crystal; space group; method; result
H6O16S4Yb; P-1; HSE06; calculated band gap 3.0 eV
Ag4FSe2; Cmcm; r2SCAN; resistivity times mean free path along worst axis 568 ×10⁻¹⁶ Ω m²
AgCsTe2Tl; C2/m; r2SCAN+rVV10; "mean Bader charge (Cs) 0.78 e; mean Bader charge (Tl) 0.36 e; mean Bader charge (Ag) 0.14 e; mean Bader charge (Te) -0.64 e"
As2NdNi2; I4/mmm; r2SCAN; "shear modulus 56.2 GPa; Young's modulus 145 GPa; Poisson ratio 0.29; density 8.21 g/cm³; hydrostatic bulk modulus 115 GPa; universal anisotropy index 0.45"